Calculated properties

Au1 La6 Se5 (space group C2/m, #12) was studied in r2SCAN+rVV10, where its Im ε_inter at ħω = 3 eV equals 4.2 and its Im ε_inter at ħω = 5 eV equals 7.3. Within HSE06, C17H18N2O (space group P21) is found to have a calculated minimum direct energy gap of 5.02 eV and a bandgap calculated with spin–orbit coupling (SOC) of 5.02 eV. Hf1 N2 Sr1 (space group I4̄2d, #122) was studied in r²SCAN, where its average electron effective mass equals 0.43 m_0. Within r²SCAN, Cu3 Sc2 Zr1 (space group P4/mmm, #123) is found to have a formation energy per atom of -0.21 eV per atom. Al1 Ge1 W1 (space group F222, #22) was studied in r²SCAN, where its real part of the relative permittivity at 633 nm equals 17 and its Im(ε) at 633 nm equals 24. Bi2 Ni1 Sr1 (space group C2/m, #12) was studied in r2SCAN+rVV10, where its mass per unit volume equals 8.62 g/cm³. Cu4 Ge2 Y3 (space group P6̄2m, #189) was studied in r²SCAN, where its Ge 4p electron count per atom (filled states) equals 3.3 and its DOS-weighted average of E − EF over occupied Ge 4p states equals -2.24 eV. Within r²SCAN, Cu1 Ge3 La2 Pd4 (space group P4̄m2, #115) is found to have a mean Bader basin volume V_Bader of La of 21.6 Å3, a mean Bader basin volume V_Bader of Pd of 20.2 Å3, a mean Bader basin volume V_Bader of Cu of 14.3 Å3 and a mean Bader basin volume V_Bader of Ge of 17.8 Å3. La2Ga2BrCl (space group P3m1) was studied in r2SCAN+rVV10, where its closest Ga–Ga contact distance equals 2.55 angstrom, its distance between the nearest lanthanum and chlorine atoms equals 2.94 angstrom, its distance between the nearest lanthanum and gallium atoms equals 3.07 angstrom and its distance between the nearest lanthanum and bromine atoms equals 3.09 angstrom. AuGeSb (space group C2) was studied in r2SCAN+rVV10, where its C44 equals 59.8 GPa, its C55 equals 48.1 GPa, its C66 equals 16.9 GPa, its C15 equals -18.7 GPa, its C25 equals -10.1 GPa and its C35 equals -48.9 GPa. Within r²SCAN, Hf1 In5 Pd1 (space group P4/mmm, #123) is found to have a λ_dip (reflectance) of 570 nm and a dip reflectivity R_dip of 59 %. K3 S3 Si1 (space group C2/m, #12) was studied in r2SCAN+rVV10, where its ΔE_hull equals 0.0 meV per atom, its cohesion energy equals 3.76 eV per atom and its mass per unit volume equals 2.14 g/cm³. Within r2SCAN+U shifted to the HSE06 gap, Br4 Cl2 Rb2 U1 (space group C2/m, #12) is found to have a principal index of refraction at λ = 589 nm with vibration direction 37° from c of 1.77, a refractive index at 589 nm for light polarized at 30° to a of 1.80 and a n (E ∥ b, λ = 589 nm) of 1.82. Within r²SCAN, Ba5 In5 Si1 (space group P6̄m2, #187) is found to have an average Bader charge of Ba of 1.12 e, an average Bader charge of In of -0.69 e and an average Bader charge of Si of -2.14 e. C₉H₆FNO₂ (space group P2₁/c, #14) was studied in HSE06, where its calculated minimum direct energy gap equals 4.08 eV and its bandgap calculated with spin–orbit coupling (SOC) equals 3.98 eV. MnIr4Al3 (space group Pmmm) was studied in r²SCAN, where its 3d-projected local density of states at the Fermi level per eV per manganese atom equals 0.35, its 5d-projected local density of states at the Fermi level per eV per iridium atom equals 0.28 and its 3p-projected local density of states at the Fermi level per eV per aluminum atom equals 0.055. Ba2 H1 O3 Sc1 (space group P4/nmm, #129) was studied in r2SCAN shifted to the HSE06 gap, where its static refractive index n(0) equals 1.95, its electronic dielectric constant equals 3.82, its refractive index n (λ = 589 nm) equals 2.00, its long-wavelength Δn equals 0.031, its optical birefringence at 589 nm equals 0.035 and its Abbe's number equals 31. Within HSE06, As3 K5 Pb3 (space group Pnma, #62) is found to have a calculated energy band gap of 1.17 eV. Within r2SCAN+rVV10, Bi3 La1 Te6 (space group P2₁/m, #11) is found to have a mean Bader basin volume V_Bader of La of 23.4 Å3, a mean Bader basin volume V_Bader of Bi of 27.6 Å3 and a mean Bader basin volume V_Bader of Te of 41.7 Å3. Within r²SCAN, B1 Ca2 P2 Ru2 (space group C2/m, #12) is found to have a λ_dip (reflectance) of 540 nm and a dip reflectivity R_dip of 37 %. In3 Ir2 Pd1 Y3 (space group P6̄2m, #189) was studied in r²SCAN, where its Vzz(Y) equals 4.60 ×10²¹ V/m², its EFG asymmetry (Y) equals 0.93, its Vzz(Pd) equals 3.22 ×10²¹ V/m², its EFG asymmetry (Pd) equals 0.00, its magnitude of the Pd quadrupole coupling constant equals 51.3 MHz and its frequency of the uppermost Pd NQR line equals 15.4 MHz. Within r²SCAN, YMg2Al6 (space group P6/mmm) is found to have a cell volume per atom of 19.4 Å³/atom. Dy2Mn3Cu9P7 (space group P-6) was studied in r²SCAN (remark: metallic, and in good metals electrons carry most of the heat), where its K/G equals 2.04, its longitudinal acoustic velocity equals 5.26 km s⁻¹, its shear wave velocity equals 2.86 km s⁻¹, its Debye sound velocity vD equals 3.19 km s⁻¹, its Debye temperature θD equals 394 K and its minimal lattice thermal conductivity (k_min) equals 1.0 W m⁻¹ K⁻¹. In3UI2Cl6 (space group C2/m) was studied in r2SCAN+U shifted to the HSE06 gap, where its calculated absorption onset energy minus bandgap equals 0.04 eV, its direct absorption onset at α = 10 μm⁻¹ equals 2.24 eV, its linear absorption coefficient (direct transitions, 589 nm) equals 1.3 per μm and its theoretical maximum power conversion efficiency of a 0.5 μm thick solar cell from direct absorption equals 12.5 %. Within r²SCAN, Ga2 Rh3 Sc1 (space group P3̄m1, #164) (remark: metallic, and in good metals electrons carry most of the heat) is found to have a K/G of 2.37, a longitudinal acoustic velocity of 5.58 km s⁻¹, a shear wave velocity of 2.90 km s⁻¹, a Debye sound velocity vD of 3.25 km s⁻¹, a Debye temperature θD of 398 K and a minimal lattice thermal conductivity (k_min) of 1.1 W m⁻¹ K⁻¹. Zr3RhAl3Ge2 (space group P-62m) was studied in r²SCAN, where its Im ε_inter at ħω = 3 eV equals 18 and its Im ε_inter at ħω = 5 eV equals 12. Au1 La1 Pd1 Rh1 (space group Pmmm, #47) was studied in r²SCAN, where its resistivity × MFP, worst axis equals 19.0 ×10⁻¹⁶ Ω m². Within r2SCAN+rVV10, Li1 S5 Sn2 U1 (space group Cmc2₁, #36) is found to have a U-projected spin moment magnitude from a calculation with spin-orbit coupling of 1.09 μB. Al2 Ta3 (space group P4₁32, #213) was studied in r²SCAN, where its closest Al–Al contact distance equals 2.59 angstrom and its distance between the nearest tantalum and aluminum atoms equals 2.83 angstrom. Within r²SCAN, N1 Nb2 Zr1 (space group P4/nmm, #129) is found to have a resistivity × MFP, worst axis of 19.7 ×10⁻¹⁶ Ω m². Hf6CoSn2 (space group P-62m) was studied in r²SCAN, where its mean imaginary dielectric constant ε₂ due to interband transitions at wavelengths of 800 to 2500 nm equals 24. Ag2 Pd1 Sn1 (space group F4̄3m, #216) was studied in r²SCAN, where its DOS at EF with SOC equals 0.32 per eV per atom.